Formula & Functional & Result \\
\hline
Se on S's site beside a vacancy of S across the layer in free-standing monolayer 2H-MoS2 & rev-vdW-DF2 & most stable charge with Fermi level in mid gap 0.00 e \\
F on Se's site in free-standing monolayer WSe2 (2H) under 4% biaxial tension & r²SCAN+rVV10 & most stable charge with Fermi level in mid gap 0.00 e \\
free-standing hexagonal BN monolayer with one B atom replaced by Hf & dielectric-dependent range-separated hybrid r²SCAN & most stable charge with Fermi level in mid gap 0.00 e; highest stable charge 1 e; lowest stable charge -1 e \\
an adatom of Sn on free-standing monolayer 1T-PtSe2 & dielectric-dependent range-separated hybrid r²SCAN & most stable charge with Fermi level in mid gap 0.00 e; highest stable charge 2 e; lowest stable charge -1 e \\